Calculated properties

At the r2SCAN level, InAlP₂(P-4m2):Te_P 6.25%, 1.4×10²¹ cm⁻³ (ordered alloy, periodic array of neutral dopants, at the undoped r2SCAN lattice, no spin-orbit coupling) (remark: the same calculation in HSE06 missed its lab check) shows a calculated doping-induced band gap change between the host-like band edges of -0.060 eV.
According to PBEsol, the Si atom adsorbed on Si/W-terminated WSi₂(103) (C11b phase) (ideal cut) (remark: the same calculation in r2SCAN missed its lab check on pure metals' adatoms; this ideal face wouldn't be stable in equilibrium) has a migration barrier along [010] of 0.40 eV, a migration energy in the [010] direction referenced to the lowest metastable state on the path of 0.12 eV, an Em (⊥ [010]) of 0.91 eV and an energy barrier for migration transverse to [010] from the lowest metastable minimum on the path of 0.88 eV.
According to B3LYP-D4/C-PCM, the aqueous cleavage of the Si-C bond of SiF3-CH2CH2SiH3 (a cluster model of SiC or SiCO) by HF (3 further explicit waters, etchant at 1 mol/L, associative path) (remark: this method missed its lab check) has a free energy difference at 25 °C between the two points that fix the ωB97M-V barrier (upper minus lower) of 150.7 kJ mol⁻¹.
According to optB88-vdW//rev-vdW-DF2, Si₂H₆* → 2 SiH₃* on F-precovered Mo(110) (7.1 F/nm²) (1.12 nm² cell) (remark: the same calculation in rev-vdW-DF2 missed its lab check on clean surfaces' barriers; the layer rearranges into a higher form than its reference, and a lower one may exist; an adsorbate has partly split; an adsorbed state may be short-lived; it may split as it lands; no saddle, and the path may rise further) has a proposed-path barrier height above the adsorbed initial state of 0.28 eV.
At the optB86b-vdW on r²SCAN geometries level, niobium diffusion via vacancies in Ru₂Al₃ (#139) (on Al's site, paired with a vacancy of Al, rich limits set by the pure elements or spontaneous vacancies, ignoring other compounds) (remark: the same calculation in r2SCAN missed its lab check; a lower, disordered structure isn't counted; an upper bound; diffusion in real samples may be far faster) shows an Ea for diffusion, equilibrium cv, Ru-rich of 2.95 eV and an Ea for diffusion, equilibrium cv, Al-rich of 4.06 eV.
According to DD-PBE0 on HSE06 geometries, Se_Si in zinc-blende SiGe (an ordered alloy, charge +1, spin 1/2, about Td symmetry, nucleus: Ge with 3 Si at 2.38 to 2.39 Å and 1 Se at 2.60 Å, with the most spin, mean of 4 alike) has a spin density integrated over the atom's Voronoi cell of 0.116 electrons.
According to harmonic transition-state theory on rev-vdW-DF2, the decomposition of AlCl3* to AlCl2* + Cl* over aluminum-terminated Al3Ti(110) with preadsorbed titanium (17.9 atoms/nm²) (lateral cell area: 1.4 nm²) (remark: this method missed its lab check on clean surfaces' barriers; the surface itself rearranges; the program warned about an electronic state; an adsorbed state may be short-lived; it may split as it lands; may be too fast, as any rise to the separated fragments isn't counted) has a log10 k_fwd (s⁻¹) at 200 °C of 11.9, a log10 k_fwd (s⁻¹) at 300 °C of 12.1 and a log10 k_fwd (s⁻¹) at 400 °C of 12.2.
At the r2SCAN level, Ir_In in InAl₃As₄ (#215) (an ordered alloy) (remark: this charge state isn't settled) shows an Ir–As nearest-neighbour bond length for charge 0 of 2.43 angstrom, a displacement of Ir from the lattice site in charge state 0 of 0.01 angstrom, an Ir–As nearest-neighbour bond length for charge -1 of 2.45 angstrom and a displacement of Ir from the lattice site in charge state -1 of 0.00 angstrom.
At the harmonic transition-state theory on RPBE//rev-vdW-DF2 level, the reaction Si3H8* → SiH3SiH2* + SiH3* on Si-terminated CoSi2(111) precovered with 1.3 iPr-amd per nm² (1.49 nm² cell, iPr-amd: N,N'-diisopropylacetamidinate) (remark: a lower path, on which other bonds change too, may exist; only an estimate, as no saddle converged) shows a 300 °C reverse rate constant per site at unit coverages, log10(k/s⁻¹) of 0.7 and a common logarithm of the reaction probability per surface collision from the gas phase at 300 °C, layer blocking not included of -21.4.
According to r²SCAN+rVV10//rev-vdW-DF2, Al-terminated Al₃Ta(110) with 17.2 Al per nm² preadsorbed plus adsorbed atomic Ta (1.4 nm² cell) (remark: the same calculation in rev-vdW-DF2 missed its lab check on clean surfaces; the surface itself rearranges; an adsorbed state may be short-lived) has a formation energy relative to the Ta bulk phase of 2.57 eV and a weakening of adsorption relative to the clean surface (positive if weaker) of 0.16 eV.
At the r²SCAN+rVV10 level, layered hexagonal (held flat) GaN with Ca on 8.33% of the cation sites and Sn on 8.33% of the cation sites (stress-free, one quasi-random Ga40Ca4Sn4N48 cell) shows a cell volume normalized per cation site of 23.39 Å³ and a c-to-a ratio of 1.378.
At the PBEsol on r²SCAN geometries level, Fe migration by the vacancy mechanism in V2AlC (P63/mmc) (on Al's site, paired with a vacancy of Al) (remark: the same calculation in r2SCAN missed its lab check; diffusion in real samples may be far faster) shows an activation energy of diffusion with equilibrium vacancies, referenced to bulk Al of 3.96 eV.
At the r2SCAN level, an O vacancy with added 2 F near the interface of monoclinic HfO2(001) on amorphous SiO2 (0.6 Å into the amorphous SiO2 from interface 1) (remark: one site in one model; the same calculation in HSE06 missed its lab check) shows a CTL (0/-2) relative to the m-HfO₂ VBM of 4.53 eV.
According to PBEsol, the band of the skeletal bend at Mo bonded to Cl and three O (mixed with the skeletal bend at In bonded to six O; one mode per cell) at the reacting site after the step MoO2Cl2 → MoO2Cl* + Cl* on bare C-type In₂O₃(111) (1.8 nm² cell) (remark: not checked against measurements; other bonds also changed, which the equation doesn't show; the product may have lower forms) has an IR band intensity per simulation cell (electric field along the surface normal) of 0.1 km/mol.
At the one-shot HSE06 on r²SCAN+rVV10 orbitals and geometries level, a free-standing (011) film of 8 cation layers cut from polar orthorhombic (Pca21) Hf0.5Zr0.5O2 (polar axis c, Hf and Zr in alternate planes, 1×2 cell, with 3 × (OH⁻ added on the positive face and H⁺ added on the negative face) per 75 Å² cell) (remark: not checked against measurements; it may have no barrier to the lower form; sensitive to the arrangement of H; only metastable; the k-mesh can miss a band edge) shows an Eea relative to the bulk conduction-band edge (positively polarised face) of 1.49 eV and a bulk-referenced electron affinity (negative polarization face) of 1.68 eV.
At the r2SCAN level, B on Si's site with added H near the interface of pseudomorphic Si0.75Ge0.25 on Si(001) (0.7 Å into the Si0.75Ge0.25 from interface 1) (remark: one site in one model; not checked against measurements) shows an Eb,H (positive if bound) w.r.t. interstitial H 8.3 Å into Si₀.₇₅Ge₀.₂₅ at EF = EV(Si₀.₇₅Ge₀.₂₅) of 0.87 eV, an Eb (positive = bound) vs. H_i at 8.3 Å depth in Si₀.₇₅Ge₀.₂₅, EF = (EV + EC)/2 of Si₀.₇₅Ge₀.₂₅ of 0.80 eV and a H trapping energy relative to the H interstitial 8.3 Å into Si₀.₇₅Ge₀.₂₅ (positive = bound), EF = EC of Si₀.₇₅Ge₀.₂₅ of 0.23 eV.
According to r²SCAN on r²SCAN+rVV10 geometries, a surface C atom (bonded to 3 H, and to C of the adsorbate; level with the adsorbate-free surface's top heavy atom) beside reacted CO (turned into C2H3O (with CH3 from the slab, on Si)) on a-SiO₂ terminated by OSi(CH3)3 (2.1 nm⁻²) and OH (2.1 nm⁻²) (coverage 0.69 per nm²) (remark: one small patch, and a learned potential made the glass; the surface is metastable, as it has a lower form; other products may be lower) has a ground-state QTAIM charge of C of -0.09 e and a C Bader charge (core-hole state, incl. hole charge) of -1.16 e.
According to r²SCAN on HSE06 geometries, the Lu_Hf–Ti_Hf center in monoclinic HfO₂ (#14) (charge 0, spin 1/2, about C1 symmetry, nucleus: Hf with 7 O at 2.04 to 2.23 Å, 2.23 Å from the atom with the most spin) (remark: hardly checked against measurements for such a metal; the isotropic part lacks core polarization) has a ¹⁷⁷Hf isotropic hyperfine parameter a_iso of -13.9 MHz and a ¹⁷⁷Hf anisotropic hyperfine parameter b (A∥ = a + 2b) of -0.55 MHz.
According to PBE0-D3(BJ)//ωB97X-D3(BJ), the gas-phase ion-pair formation e⁻ + Ti(NMe2)(OH) → Ti(OH)⁻ + NMe2⁺ (rearranged) + e⁻ (remark: not checked against measurements) has a thermochemical threshold Eth(0 K) of 8.74 eV.
At the harmonic transition-state theory on rev-vdW-DF2 level, the reaction Si2H6* + F* → SiH3SiH2* + HF* on Si/Ti-terminated C54-TiSi2(131) (axes a < b < c) (remark: this method missed its lab check on barriers; an adsorbate has partly split) shows a 300 °C reverse rate constant per site at unit coverages, log10(k/s⁻¹) of 2.1.
According to r²SCAN with a full core hole, an O atom (neighbours Zn at 1.99 Å (which has 3 O), In at 2.13 Å (5 O), In at 2.25 Å (6 O), In at 2.41 Å (5 O); 2.51 Å from the defect) at an O vacancy (charge 0; the missing O was bonded to 2 In and 2 Zn; nearest metals Zn at 1.6 Å, Zn at 1.7 Å, In at 2.0 Å, In at 2.3 Å and Ga at 3.3 Å) in amorphous mixed oxide of indium, gallium and zinc in the atomic proportions 5:1:3 (remark: such values missed their lab check; a learned potential made the glass; the structure isn't a minimum in HSE06) has an O K-edge absorption onset shift relative to the same atom without the defect of -0.58 eV and an O K-edge NEXAFS centroid shift referenced to the same atom without the defect of -0.17 eV.
According to RPBE on r²SCAN geometries, dissolved Nb in RhAl (Pm-3m) (rich limits set by the pure elements or spontaneous vacancies, ignoring other compounds) (remark: the same calculation in r2SCAN missed its lab check; this route is in doubt) has an equilibrium activation energy for diffusion by the Rh vacancy mechanism, relative to its most stable site (Rh-rich limit) of 7.13 eV and an equilibrium activation energy Q for diffusion via Rh vacancies in the Al-rich limit, measured from its lowest-energy site of 3.14 eV.
According to rev-vdW-DF2, an ordered monolayer of the sulfonic acid C4H10O3S (R-SO3H → RSO3* + ½ H2, R = butyl) on uncoated TiN(100) substrate (3.2 molecules per nm², 2 per cell) has a number of gauche torsions along the tails, Ng of 0 per cell, an average number of bonds anchoring the adsorbate to the surface of 2 per molecule and an average O(molecule)–Ti(surface) bond distance of 2.10 angstrom.
At the PBEsol on r²SCAN+rVV10 geometries level, a short-circuited TiC(111)/ZrO₂(001)/TiC(111) capacitor with a polar Pca2_1 film and Ti-terminated electrodes (8 cation planes thick, rock-salt TiC strained to fit the film, abrupt single-domain model, polarization counted from cubic fluorite) (remark: not checked against measurements; the film became distorted at an interface) shows an out-of-plane electric field Ez inside the film (negative if antiparallel to P) of -0.6 MV/cm.
At the HSE06 level, As on Ge's site next to a vacancy of O in rutile GeO2 (P42/mnm) (charge 0, spin 1/2, about Cs symmetry, nucleus: O with 1 As at 1.90 Å and 2 Ge at 1.90 to 1.95 Å, 4.38 Å from the atom with the most spin) (remark: this charge is never the stable one) shows an isotropic hyperfine parameter a for ¹⁷O of -17.3 MHz, an anisotropic part b of the ¹⁷O hyperfine interaction (A∥ = a_iso + 2b) of -3.05 MHz, a ¹⁷O CQ of 8.84 MHz, an EFG asymmetry parameter η of 0.37, a spin density integrated over the atom's Voronoi cell of 0.018 electrons and a spin-up minus spin-down s occupation in the atom's PAW sphere of 0.002 electrons.
At the G0W0@ωB97X-D3(BJ)//ωB97X-D3(BJ) level, gaseous Sn(hmds) (name: (bis(trimethylsilyl)amido)tin) (remark: not checked against measurements) shows a vertical ionization energy from occupied level 13 (counted from the HOMO, degenerate levels as one) of 14.8 eV, a vertical ionization energy from occupied level 14 (counted from the HOMO, degenerate levels as one) of 15.4 eV, a vertical ionization energy from occupied level 15 (counted from the HOMO, degenerate levels as one) of 16.2 eV, a vertical ionization energy from occupied level 16 (counted from the HOMO, degenerate levels as one) of 21.9 eV, a vertical ionization energy from occupied level 17 (counted from the HOMO, degenerate levels as one) of 22.5 eV and a vertical ionization energy from occupied level 18 (counted from the HOMO, degenerate levels as one) of 22.8 eV.
According to r2SCAN, an O atom (neighbours Ga at 1.88 Å (which has 3 O), Ga at 1.92 Å (5 O), Ga at 1.93 Å (5 O); 2.91 Å from the defect) at an O vacancy with one H 2.8 Å away (charge -1; as H on metal; the missing O was bonded to 3 Ga; the metals nearest to the vacant site are Ga at 1.5 Å, Ga at 1.7 Å, Ga at 2.2 Å, Ga at 3.2 Å and Ga at 3.3 Å) in amorphous In-Ga oxide (In:Ga = 1:5) (remark: such values missed their lab check; a learned potential made the glass; metals trap two of the electrons, and in HSE06 such forms are almost never as stable as charge +1) has a C_Q (e²qQ/h) of ¹⁷O of 5.24 MHz and an EFG asymmetry parameter η of 0.10.
At the rev-vdW-DF2 level, the reaction SiCl3N(C(CH3)(NCH(CH3)2))(CH(CH3)2)* → SiCl2N(C(CH3)(NCH(CH3)2))(CH(CH3)2)* + Cl* on Ni/Si-terminated NiSi(010) (axes b < a < c) (remark: not checked against measurements; a lower, chelated state may have been missed) shows a ΔrE for separately adsorbed species of -1.36 eV.
According to r²SCAN+rVV10, ferroelectric orthorhombic (Pca2_1) Hf₀.₅Zr₀.₅O₂(001) sandwiched between RuAl(110) electrodes under short-circuit conditions (8 cation planes thick, ordered alloy, CsCl-type RuAl strained to fit the film, abrupt single-domain model, polarization counted from cubic fluorite, with 1 O removed for each outermost cation at its top interface, polarized away from the top interface, at the interface that the polarization points away from) (remark: not checked against measurements) has an out-of-plane separation Δz between the film's outermost cations and the electrode's terminating plane of 2.46 angstrom, an intralayer buckling of the electrode's 1st layer of 0.28 angstrom and a σ_Bader (electrode half next to the interface) of -4.49 e/nm².
At the HISS level, Mg on Ga's site next to Zn on Ga's site in wurtzite GaN (P63mc) (net spin 1 μB at charge -1 and 0 μB at charge -2) (remark: the pair isn't bound at some charges) shows a ΔQ (-1/-2) of 1.91 amu^½ Å and a maximum ionic displacement between the -1 and -2 charge states of 0.15 angstrom.
At the RPBE level, zirconium at the (112̄3)[11̄00] symmetric tilt grain boundary in hcp ruthenium (one solute atom per 0.83 nm²) (remark: only its sign in r2SCAN was checked against measurements) shows a Rice-Wang ΔW_sep per solute, most favorable free-surface site on either side of the fracture (< 0 embrittling) of -0.13 eV.
At the HSE06//r²SCAN+rVV10 level, hydroxylated bixbyite Y2O3(111), with 3.1 bridging OH per nm², after adsorbing 4.1 HCl per nm² (1.94 nm² cell) (remark: a rebuilt layer, which a real surface needn't reach) shows a VBM of the upper half of the slab vs. vacuum of -6.87 eV and a lowest unoccupied state in the upper half of the slab, referenced to the vacuum level of -1.49 eV.